{"compound": "Ru5Ti2SiB2", "space_group": "P4/mbm, no. 127", "method": "r2SCAN", "states at the Fermi level per eV per atom of its element (Ti 3d)": 0.45, "states at the Fermi level per eV per atom of its element (Ru 4d)": 0.54, "states at the Fermi level per eV per atom of its element (Si 3p)": 0.11, "states at the Fermi level per eV per atom of its element (B 2p)": 0.078}
{"compound": "Co2ScYGe2", "space_group": "P-3m1, no. 164", "method": "r2SCAN", "states at the Fermi level per eV per atom of its element (Y 4d)": 0.40, "states at the Fermi level per eV per atom of its element (Sc 3d)": 0.20, "states at the Fermi level per eV per atom of its element (Co 3d)": 0.52, "states at the Fermi level per eV per atom of its element (Ge 4s)": 0.007, "states at the Fermi level per eV per atom of its element (Ge 4p)": 0.20}
{"compound": "La3Au2N", "space_group": "C2/c", "method": "r2SCAN", "states at the Fermi level per eV per atom of its element (La 5d)": 0.76, "states at the Fermi level per eV per atom of its element (La 4f)": 0.081, "states at the Fermi level per eV per atom of its element (Au 5d)": 0.050, "states at the Fermi level per eV per atom of its element (N 2p)": 0.079}
{"compound": "Sc3Te2", "space_group": "Pnma, no. 62", "method": "r2SCAN", "states at the Fermi level per eV per atom of its element (Sc 3d)": 0.60, "states at the Fermi level per eV per atom of its element (Te 5s)": 0.006, "states at the Fermi level per eV per atom of its element (Te 5p)": 0.036}
{"compound": "La3Co4Ga2", "space_group": "C2/m", "method": "r2SCAN", "states at the Fermi level per eV per atom of its element (La 5d)": 0.63, "states at the Fermi level per eV per atom of its element (La 4f)": 0.065, "states at the Fermi level per eV per atom of its element (Co 3d)": 0.59, "states at the Fermi level per eV per atom of its element (Ga 4s)": 0.022, "states at the Fermi level per eV per atom of its element (Ga 4p)": 0.32}
{"compound": "NbTaCuS4", "space_group": "P3m1, no. 156", "method": "r2SCAN+rVV10", "states at the Fermi level per eV per atom of its element (Cu 3d)": 0.081, "states at the Fermi level per eV per atom of its element (Ta 5d)": 1.03, "states at the Fermi level per eV per atom of its element (Nb 4d)": 0.59, "states at the Fermi level per eV per atom of its element (S 3p)": 0.11}
{"compound": "ordered SrGa0.75Al0.25", "space_group": "Pmm2, no. 25", "method": "r2SCAN", "states at the Fermi level per eV per atom of its element (Sr 4d)": 0.58, "states at the Fermi level per eV per atom of its element (Ga 4s)": 0.018, "states at the Fermi level per eV per atom of its element (Ga 4p)": 0.89, "states at the Fermi level per eV per atom of its element (Al 3p)": 0.85}
{"compound": "Sn4AgPd15", "space_group": "P4/mmm, no. 123", "method": "r2SCAN", "states at the Fermi level per eV per atom of its element (Pd 4d)": 0.59, "states at the Fermi level per eV per atom of its element (Ag 4d)": 0.20, "states at the Fermi level per eV per atom of its element (Sn 5s)": 0.11, "states at the Fermi level per eV per atom of its element (Sn 5p)": 0.20}
{"compound": "Mg6BaGe2", "space_group": "P4/mmm, no. 123", "method": "r2SCAN", "states at the Fermi level per eV per atom of its element (Ba 5d)": 0.33, "states at the Fermi level per eV per atom of its element (Ge 4s)": 0.035, "states at the Fermi level per eV per atom of its element (Ge 4p)": 0.25}
{"compound": "GaCu2NiLa", "space_group": "Imm2, no. 44", "method": "r2SCAN", "states at the Fermi level per eV per atom of its element (La 5d)": 0.58, "states at the Fermi level per eV per atom of its element (La 4f)": 0.098, "states at the Fermi level per eV per atom of its element (Ni 3d)": 0.51, "states at the Fermi level per eV per atom of its element (Cu 3d)": 0.11, "states at the Fermi level per eV per atom of its element (Ga 4s)": 0.058, "states at the Fermi level per eV per atom of its element (Ga 4p)": 0.66}
{"compound": "Ga2Pd3Y", "space_group": "P6/mmm, no. 191", "method": "r2SCAN", "states at the Fermi level per eV per atom of its element (Y 4d)": 0.84, "states at the Fermi level per eV per atom of its element (Pd 4d)": 0.28, "states at the Fermi level per eV per atom of its element (Ga 4s)": 0.039, "states at the Fermi level per eV per atom of its element (Ga 4p)": 0.44}
{"compound": "CrRaS3", "space_group": "P6_3/mmc, no. 194", "method": "r2SCAN", "states at the Fermi level per eV per atom of its element (Ra 6d)": 0.14, "states at the Fermi level per eV per atom of its element (Cr 3d)": 0.91, "states at the Fermi level per eV per atom of its element (S 3p)": 1.27}
{"compound": "Zn2NiSc3", "space_group": "P4/mmm, no. 123", "method": "r2SCAN", "states at the Fermi level per eV per atom of its element (Sc 3d)": 0.85, "states at the Fermi level per eV per atom of its element (Ni 3d)": 0.42, "states at the Fermi level per eV per atom of its element (Zn 3d)": 0.018}
{"compound": "GaPt4Ti5", "space_group": "P4/mmm, no. 123", "method": "r2SCAN", "states at the Fermi level per eV per atom of its element (Ti 3d)": 0.77, "states at the Fermi level per eV per atom of its element (Pt 5d)": 0.21, "states at the Fermi level per eV per atom of its element (Ga 4s)": 0.024, "states at the Fermi level per eV per atom of its element (Ga 4p)": 0.12}
{"compound": "Ba6PTe2Br3", "space_group": "C2/m", "method": "r2SCAN+rVV10", "states at the Fermi level per eV per atom of its element (Ba 5d)": 0.65, "states at the Fermi level per eV per atom of its element (P 3p)": 0.043, "states at the Fermi level per eV per atom of its element (Te 5s)": 0.002, "states at the Fermi level per eV per atom of its element (Te 5p)": 0.032, "states at the Fermi level per eV per atom of its element (Br 4p)": 0.027}
{"compound": "Al5Mg", "space_group": "P1, no. 1", "method": "r2SCAN", "states at the Fermi level per eV per atom of its element (Al 3p)": 0.27}